First-principles data

Calculations on the reaction O-SiH(NMe2)2* + OH → O-SiH(NMe2)(OH)* + NMe2 (ligand's substitution by a radical; following O-H* + SiH(NMe2)3 → O-SiH(NMe2)2* + HNMe2; the grafted Si is bonded to one O of the surface) on α-cristobalite SiO2(101) with 4.9 single silanols per nm² (1.63 nm² cell) with r2SCAN+rVV10 yield a highest occupied level of the slab (after the step, with any gaseous product gone, relative to vacuum) of -6.15 eV, a lowest unoccupied level of the slab (after the step, with any gaseous product gone, relative to vacuum) of -1.13 eV and a change in the cell's outward dipole (after the step, with any gaseous product gone, from the surface before the step) of -0.10 e Å.